| Compound | Space group | Theory | Computed bandgap [eV] | observed |
|---|---|---|---|---|
| Si | Fd-3m | dielectric-dependent hybrid r²SCAN | 1.1 | Si (adamantine, Fd-3m): band gap 1.12 eV (300 K) |